Relaxed structures from a DFT study of the ligand transfer F* + GaCl3 → Cl* + GaFCl2, which hands Cl to a top Zn atom (originally bonded to 5 F) on ZnF2(110)

They can include metastable forms and reference structures, such as a clean host or a free molecule. Learned potentials proposed many of the starting structures, and made any amorphous part.

A slab (Cl3F96GaZn48), relaxed in r2SCAN+rVV10 with the first 40 atoms held:
148
Lattice="13.2354 0 0 6.6177 12.4841 0 0 0 25" pbc="T T F"
F 0.038 0 6
F 6.654 0 6
F 6.655 3.121 6
F 13.273 3.121 6
F 6.655 6.242 6
F 13.272 6.242 6
F 6.656 9.364 6
F 13.272 9.363 6
F 4.474 1.561 6.997
F 11.092 1.561 6.997
F 4.474 4.682 6.997
F 11.091 4.682 6.997
F 4.474 7.803 6.997
F 11.091 7.803 6.997
F 11.091 10.924 6.997
F 17.709 10.924 6.997
Zn 6.56 1.561 7.133
Zn 13.178 1.561 7.133
Zn 6.56 4.682 7.133
Zn 13.178 4.682 7.133
Zn 6.56 7.803 7.133
Zn 13.178 7.803 7.133
Zn 6.56 10.924 7.133
Zn 13.178 10.924 7.133
F 2.024 1.561 7.246
F 8.642 1.561 7.245
F 8.642 4.682 7.246
F 15.259 4.682 7.246
F 8.642 7.803 7.246
F 15.259 7.803 7.245
F 8.642 10.924 7.246
F 15.259 10.924 7.246
Zn 3.267 0 7.311
Zn 9.885 0 7.311
Zn 3.267 3.121 7.311
Zn 9.884 3.121 7.311
Zn 9.884 6.242 7.311
Zn 16.502 6.242 7.311
Zn 9.884 9.363 7.311
Zn 16.502 9.363 7.311
F 13.077 6.258 8.543
F 13.078 9.348 8.543
F 13.079 0 8.556
F 6.461 3.121 8.556
F 13.079 3.129 8.555
F 6.462 6.245 8.559
F 6.462 9.361 8.559
F 13.079 12.476 8.555
F 10.017 0.001 9.262
F 3.4 3.121 9.262
F 10.021 3.146 9.263
F 3.364 6.25 9.268
F 10.035 6.276 9.292
F 10.035 9.329 9.292
F 16.599 9.356 9.268
F 10.021 12.459 9.263
F 1.318 1.558 10.416
F 7.935 1.563 10.416
F 7.933 4.69 10.45
F 14.556 4.675 10.419
F 14.556 10.93 10.419
Zn 3.305 1.559 10.538
Zn 9.923 1.562 10.539
Zn 13.223 6.214 10.501
F 7.938 7.803 10.49
F 14.535 7.803 10.529
Zn 13.223 9.391 10.501
F 7.933 10.916 10.45
Zn 6.616 0.017 10.557
Zn 6.618 3.127 10.559
Zn 13.234 3.104 10.558
Zn 3.308 4.679 10.558
F 5.285 4.678 10.648
Zn 9.921 4.705 10.593
Zn 6.614 6.245 10.561
F 5.282 7.803 10.646
Zn 16.54 7.803 10.564
Zn 6.613 9.361 10.561
Zn 9.921 10.9 10.593
Zn 16.543 10.928 10.557
F 18.521 10.927 10.647
Zn 6.618 12.479 10.558
F 5.292 1.565 10.664
F 11.909 1.556 10.664
F 11.922 4.672 10.665
Zn 9.927 7.803 10.685
F 11.922 10.933 10.665
F 11.954 7.803 10.763
F 3.199 0.03 11.825
F 9.816 3.092 11.825
F 3.201 3.129 11.859
F 9.859 6.212 11.925
F 16.466 6.238 11.862
F 9.859 9.393 11.925
F 16.467 9.368 11.861
F 16.437 12.477 11.859
F 13.455 6.115 12.53
F 13.455 9.491 12.531
F 0.115 0.01 12.555
F 6.809 0.037 12.558
F 6.733 3.111 12.556
F 13.427 3.084 12.559
F 6.661 6.226 12.555
F 6.661 9.38 12.555
Zn 13.355 7.803 13.529
F 11.278 4.615 13.701
F 11.313 7.802 13.678
F 11.278 10.99 13.705
Zn 3.367 0.027 13.777
Zn 3.314 3.136 13.814
Zn 9.984 3.095 13.776
Zn 3.381 6.241 13.813
Zn 16.616 9.365 13.812
Zn 16.549 12.47 13.814
F 11.208 1.544 13.885
F 4.591 1.577 13.886
F 4.563 4.662 13.931
F 8.735 7.801 13.89
F 17.798 10.944 13.933
Zn 6.667 1.559 14.003
Zn 13.285 1.563 14.003
F 8.748 4.594 14.019
Zn 6.683 4.667 13.984
Zn 13.264 4.658 13.973
Zn 9.971 6.219 13.968
F 4.576 7.803 13.989
Zn 6.704 7.803 13.986
F 15.34 7.803 13.989
Zn 9.97 9.385 13.967
Zn 6.683 10.939 13.983
Zn 13.264 10.948 13.971
F 8.748 11.012 14.018
F 8.751 1.531 14.132
F 2.133 1.591 14.132
F 15.324 4.742 14.153
F 15.323 10.863 14.152
F 13.196 0.01 15.13
F 6.578 3.112 15.13
F 13.201 3.155 15.141
F 6.625 6.231 15.109
F 13.11 6.511 15.106
F 13.108 9.095 15.107
F 6.629 9.374 15.108
F 13.202 12.451 15.141
Ga 12.062 7.804 16.23
Cl 10.448 6.162 16.251
Cl 10.439 9.435 16.252
Cl 13.166 7.808 18.036

A slab (Cl3F96GaZn48), relaxed in r2SCAN+rVV10 with the first 40 atoms held:
148
Lattice="13.2354 0 0 6.6177 12.4841 0 0 0 25" pbc="T T F"
F 0.038 0 6
F 6.654 0 6
F 6.655 3.121 6
F 13.273 3.121 6
F 6.655 6.242 6
F 13.272 6.242 6
F 6.656 9.364 6
F 13.272 9.363 6
F 4.474 1.561 6.997
F 11.092 1.561 6.997
F 4.474 4.682 6.997
F 11.091 4.682 6.997
F 4.474 7.803 6.997
F 11.091 7.803 6.997
F 11.091 10.924 6.997
F 17.709 10.924 6.997
Zn 6.56 1.561 7.133
Zn 13.178 1.561 7.133
Zn 6.56 4.682 7.133
Zn 13.178 4.682 7.133
Zn 6.56 7.803 7.133
Zn 13.178 7.803 7.133
Zn 6.56 10.924 7.133
Zn 13.178 10.924 7.133
F 2.024 1.561 7.246
F 8.642 1.561 7.245
F 8.642 4.682 7.246
F 15.259 4.682 7.246
F 8.642 7.803 7.246
F 15.259 7.803 7.245
F 8.642 10.924 7.246
F 15.259 10.924 7.246
Zn 3.267 0 7.311
Zn 9.885 0 7.311
Zn 3.267 3.121 7.311
Zn 9.884 3.121 7.311
Zn 9.884 6.242 7.311
Zn 16.502 6.242 7.311
Zn 9.884 9.363 7.311
Zn 16.502 9.363 7.311
F 6.472 3.139 8.547
F 6.471 6.225 8.547
F 6.481 0.011 8.556
F 13.094 0 8.555
F 13.091 3.123 8.558
F 13.092 6.241 8.558
F 6.48 9.354 8.556
F 13.094 9.364 8.556
F 3.367 0.004 9.263
F 9.976 0.026 9.263
F 3.4 3.131 9.269
F 9.938 3.154 9.294
F 3.4 6.232 9.269
F 9.938 6.21 9.294
F 9.976 9.338 9.264
F 16.602 9.36 9.263
F 1.314 1.563 10.465
F 7.912 1.554 10.506
Zn 6.594 3.094 10.508
F 14.555 4.682 10.465
Zn 6.593 6.27 10.508
F 7.912 7.809 10.507
F 14.549 7.801 10.466
F 7.924 10.934 10.478
Zn 9.911 10.928 10.538
F 14.542 10.914 10.479
Zn 16.529 10.92 10.538
Zn 13.211 0.008 10.562
Zn 3.288 1.562 10.56
F 5.273 1.551 10.6
Zn 9.913 1.582 10.596
F 11.904 1.567 10.633
Zn 13.215 3.125 10.563
Zn 3.296 4.682 10.568
F 7.886 4.683 10.625
Zn 13.215 6.239 10.563
F 5.273 7.813 10.601
Zn 9.913 7.782 10.597
F 11.904 7.797 10.634
Zn 16.523 7.802 10.56
Zn 6.596 9.382 10.562
Zn 13.211 9.356 10.563
F 11.897 10.918 10.605
F 18.514 10.93 10.605
Zn 13.213 12.466 10.562
F 5.296 4.682 10.706
Zn 9.912 4.683 10.689
F 11.905 4.682 10.653
F 9.875 9.402 11.826
F 16.494 12.446 11.825
F 3.269 0.014 11.869
F 3.249 3.12 11.871
F 9.883 3.089 11.924
F 16.486 6.244 11.871
F 9.884 6.275 11.926
F 16.504 9.35 11.869
F 6.538 2.994 12.545
F 6.537 6.37 12.548
F 13.371 3.112 12.555
F 13.37 6.252 12.556
F 6.598 9.41 12.567
F 13.312 9.367 12.562
F 13.214 12.438 12.567
F 6.695 12.481 12.561
Zn 6.551 4.681 13.549
F 8.588 4.682 13.747
Zn 3.347 0.021 13.825
F 8.631 1.479 13.796
Zn 3.262 3.123 13.826
F 11.169 4.682 13.789
Zn 16.501 6.241 13.826
F 8.63 7.883 13.799
Zn 16.578 9.343 13.826
Zn 9.92 9.396 13.783
Zn 16.541 12.452 13.782
F 11.168 1.477 13.893
F 4.56 4.681 13.917
F 11.166 7.888 13.899
Zn 6.648 1.537 13.987
Zn 13.228 1.544 13.986
Zn 9.941 3.097 13.968
Zn 13.198 4.682 13.982
Zn 9.941 6.267 13.971
Zn 6.647 7.828 13.987
Zn 13.227 7.819 13.988
Zn 6.636 10.92 14.018
Zn 13.254 10.929 14.019
F 17.792 10.887 13.986
F 11.175 10.959 13.989
F 2.107 1.541 14.078
F 4.586 1.632 14.059
F 15.33 4.683 14.128
F 4.587 7.733 14.06
F 15.343 7.821 14.078
F 8.712 10.945 14.057
F 15.329 10.905 14.058
F 13.179 3.112 15.104
F 6.791 3.385 15.13
F 6.789 5.97 15.136
F 13.175 6.252 15.105
F 13.225 9.373 15.142
F 19.835 12.476 15.141
F 6.604 0.038 15.161
F 6.607 9.328 15.16
Ga 7.874 4.678 16.224
Cl 9.51 3.049 16.252
Cl 9.502 6.312 16.257
Cl 6.803 4.661 18.053

A slab (Cl3F96GaZn48), relaxed in r2SCAN+rVV10 with the first 40 atoms held:
148
Lattice="13.2354 0 0 6.6177 12.4841 0 0 0 25" pbc="T T F"
F 0.038 0 6
F 6.654 0 6
F 6.655 3.121 6
F 13.273 3.121 6
F 6.655 6.242 6
F 13.272 6.242 6
F 6.656 9.364 6
F 13.272 9.363 6
F 4.474 1.561 6.997
F 11.092 1.561 6.997
F 4.474 4.682 6.997
F 11.091 4.682 6.997
F 4.474 7.803 6.997
F 11.091 7.803 6.997
F 11.091 10.924 6.997
F 17.709 10.924 6.997
Zn 6.56 1.561 7.133
Zn 13.178 1.561 7.133
Zn 6.56 4.682 7.133
Zn 13.178 4.682 7.133
Zn 6.56 7.803 7.133
Zn 13.178 7.803 7.133
Zn 6.56 10.924 7.133
Zn 13.178 10.924 7.133
F 2.024 1.561 7.246
F 8.642 1.561 7.245
F 8.642 4.682 7.246
F 15.259 4.682 7.246
F 8.642 7.803 7.246
F 15.259 7.803 7.245
F 8.642 10.924 7.246
F 15.259 10.924 7.246
Zn 3.267 0 7.311
Zn 9.885 0 7.311
Zn 3.267 3.121 7.311
Zn 9.884 3.121 7.311
Zn 9.884 6.242 7.311
Zn 16.502 6.242 7.311
Zn 9.884 9.363 7.311
Zn 16.502 9.363 7.311
F 13.077 3.137 8.542
F 13.077 6.226 8.542
F 6.461 0 8.556
F 13.078 0.009 8.555
F 6.462 3.124 8.559
F 6.462 6.239 8.559
F 6.461 9.363 8.556
F 13.079 9.355 8.555
F 3.4 0 9.262
F 10.022 0.025 9.263
F 3.364 3.129 9.268
F 10.035 3.155 9.292
F 3.366 6.235 9.268
F 10.035 6.209 9.291
F 10.02 9.339 9.263
F 16.636 9.363 9.261
F 1.321 1.554 10.419
F 7.934 1.569 10.45
F 14.557 7.81 10.417
F 7.935 10.922 10.417
F 14.553 10.927 10.416
Zn 13.223 3.094 10.5
F 7.938 4.682 10.49
F 14.536 4.682 10.527
Zn 13.223 6.272 10.5
F 7.933 7.796 10.45
Zn 9.923 10.923 10.539
Zn 16.542 10.925 10.537
Zn 6.618 0.006 10.558
Zn 3.308 1.558 10.557
F 5.286 1.558 10.646
Zn 9.921 1.584 10.592
Zn 6.614 3.124 10.56
Zn 3.306 4.683 10.563
F 5.283 4.682 10.646
Zn 6.614 6.241 10.561
F 5.286 7.807 10.649
Zn 9.921 7.78 10.592
Zn 16.544 7.806 10.557
Zn 6.619 9.358 10.56
Zn 13.234 9.38 10.558
Zn 6.615 12.468 10.557
F 11.923 1.551 10.666
Zn 9.927 4.683 10.684
F 11.923 7.813 10.663
F 11.91 10.928 10.664
F 18.528 10.919 10.665
F 11.954 4.682 10.762
F 9.816 9.393 11.826
F 16.435 12.455 11.824
F 3.203 0.009 11.858
F 3.231 3.117 11.861
F 9.858 3.092 11.923
F 16.466 6.247 11.861
F 9.86 6.274 11.923
F 16.437 9.356 11.858
F 13.455 2.996 12.529
F 13.457 6.372 12.529
F 6.659 3.106 12.555
F 6.661 6.259 12.555
F 6.735 9.374 12.559
F 13.427 9.399 12.559
F 6.81 12.447 12.559
F 13.35 12.475 12.555
Zn 13.355 4.684 13.528
F 11.277 1.494 13.7
F 11.312 4.682 13.676
F 11.277 7.869 13.704
Zn 3.313 0.016 13.813
Zn 3.38 3.121 13.811
Zn 3.381 6.245 13.812
Zn 16.549 9.35 13.813
Zn 9.984 9.39 13.777
Zn 16.601 12.458 13.776
F 4.562 1.542 13.933
F 8.736 4.684 13.886
F 4.564 7.824 13.931
F 11.207 10.941 13.882
F 17.826 10.908 13.887
Zn 6.681 1.545 13.984
F 8.746 1.471 14.014
Zn 13.263 1.536 13.966
Zn 9.967 3.098 13.964
F 4.577 4.683 13.989
Zn 6.704 4.682 13.984
F 15.34 4.683 13.989
Zn 9.971 6.265 13.966
Zn 6.684 7.818 13.985
Zn 13.264 7.824 13.976
F 8.75 7.891 14.021
Zn 6.667 10.928 14.01
Zn 13.283 10.919 14
F 2.086 1.623 14.149
F 15.367 10.894 14.131
F 8.75 10.955 14.135
F 15.324 7.743 14.153
F 13.2 0.039 15.144
F 6.633 3.111 15.108
F 13.104 3.389 15.102
F 13.109 5.974 15.105
F 6.628 6.252 15.108
F 13.202 9.33 15.141
F 6.577 9.373 15.133
F 13.19 12.472 15.128
Cl 10.436 3.04 16.247
Ga 12.058 4.673 16.227
Cl 10.447 6.314 16.252
Cl 13.169 4.65 18.029

A slab (Cl3F96GaZn48), relaxed in r2SCAN+rVV10 with the first 40 atoms held:
148
Lattice="13.2354 0 0 6.6177 12.4841 0 0 0 25" pbc="T T F"
F 0.038 0 6
F 6.654 0 6
F 6.655 3.121 6
F 13.273 3.121 6
F 6.655 6.242 6
F 13.272 6.242 6
F 6.656 9.364 6
F 13.272 9.363 6
F 4.474 1.561 6.997
F 11.092 1.561 6.997
F 4.474 4.682 6.997
F 11.091 4.682 6.997
F 4.474 7.803 6.997
F 11.091 7.803 6.997
F 11.091 10.924 6.997
F 17.709 10.924 6.997
Zn 6.56 1.561 7.133
Zn 13.178 1.561 7.133
Zn 6.56 4.682 7.133
Zn 13.178 4.682 7.133
Zn 6.56 7.803 7.133
Zn 13.178 7.803 7.133
Zn 6.56 10.924 7.133
Zn 13.178 10.924 7.133
F 2.024 1.561 7.246
F 8.642 1.561 7.245
F 8.642 4.682 7.246
F 15.259 4.682 7.246
F 8.642 7.803 7.246
F 15.259 7.803 7.245
F 8.642 10.924 7.246
F 15.259 10.924 7.246
Zn 3.267 0 7.311
Zn 9.885 0 7.311
Zn 3.267 3.121 7.311
Zn 9.884 3.121 7.311
Zn 9.884 6.242 7.311
Zn 16.502 6.242 7.311
Zn 9.884 9.363 7.311
Zn 16.502 9.363 7.311
F 13.082 9.377 8.544
F 13.077 12.468 8.541
F 13.076 0.001 8.556
F 6.457 3.113 8.555
F 13.078 3.127 8.558
F 6.46 6.241 8.557
F 13.083 6.251 8.563
F 6.458 9.366 8.558
F 3.4 3.102 9.262
F 10.023 3.127 9.262
F 3.4 6.243 9.26
F 10.023 6.261 9.264
F 10.041 9.396 9.286
F 16.595 9.369 9.267
F 10.037 12.455 9.288
F 16.602 12.474 9.266
F 1.312 1.558 10.442
F 7.936 1.567 10.41
F 7.934 4.683 10.415
F 14.55 4.689 10.438
F 7.931 7.809 10.436
F 14.554 7.788 10.437
Zn 6.605 0.03 10.501
Zn 9.924 1.565 10.549
Zn 3.306 4.682 10.538
Zn 9.92 4.685 10.549
Zn 13.221 9.335 10.502
F 7.937 10.924 10.478
F 14.534 10.925 10.534
Zn 3.302 1.541 10.586
F 11.902 1.566 10.65
Zn 6.616 3.139 10.56
Zn 13.233 3.121 10.558
Zn 6.619 6.248 10.562
Zn 13.231 6.227 10.581
Zn 9.919 7.821 10.582
Zn 16.545 7.8 10.558
Zn 6.617 9.365 10.56
Zn 16.542 10.923 10.562
F 18.52 10.922 10.646
Zn 19.849 12.483 10.554
F 5.304 1.57 10.669
F 5.294 4.689 10.669
F 11.908 4.685 10.682
F 5.287 7.799 10.651
F 11.923 7.788 10.673
Zn 9.927 10.928 10.676
F 11.954 10.927 10.751
F 3.211 3.149 11.821
F 9.795 6.222 11.833
F 3.22 0.036 11.913
F 9.843 0.005 11.853
F 9.797 3.108 11.851
F 16.443 6.247 11.854
F 9.846 9.332 11.899
F 16.473 9.361 11.855
F 0.051 0.007 12.547
F 6.852 0.144 12.536
F 13.453 9.234 12.528
F 13.358 3.135 12.553
F 6.807 3.159 12.565
F 6.759 6.236 12.562
F 13.408 6.209 12.621
F 6.682 9.335 12.555
Zn 13.369 10.934 13.518
F 11.328 10.964 13.598
F 4.652 1.623 13.726
F 11.27 7.76 13.68
Zn 9.996 -0.001 13.804
Zn 3.36 3.141 13.771
Zn 9.916 3.1 13.806
F 11.201 4.651 13.812
Zn 9.986 6.224 13.786
Zn 3.322 6.252 13.808
Zn 16.637 9.358 13.804
F 11.173 1.575 13.9
F 4.591 4.693 13.895
F 4.578 7.771 13.922
Zn 10 9.354 13.93
F 8.736 10.899 13.888
Zn 3.341 0.017 13.951
Zn 13.294 1.546 13.964
F 2.12 1.644 14.002
Zn 6.638 1.578 13.985
Zn 6.671 4.674 14.009
Zn 13.27 4.653 14.018
Zn 6.702 7.781 13.996
Zn 13.262 7.798 14.004
Zn 6.708 10.905 13.985
F 15.348 10.925 13.991
F 17.817 10.924 13.969
F 8.757 4.657 14.147
F 15.363 4.699 14.098
F 8.779 7.74 14.104
F 15.343 7.867 14.107
F 8.702 1.496 14.166
F 6.591 3.082 15.149
F 13.163 3.081 15.124
F 6.588 6.225 15.137
F 6.59 9.345 15.114
F 13.12 9.64 15.076
F 13.064 12.202 15.124
F 6.621 12.473 15.102
Cl 13.132 6.295 15.686
F 10.666 9.585 15.773
Ga 11.969 10.868 16.148
Cl 10.347 12.475 16.243
Cl 12.885 10.664 18.04
